Simulation summary

According to WC, In5P4As (No. 119) has a conduction-band effective mass of 0.03 m0.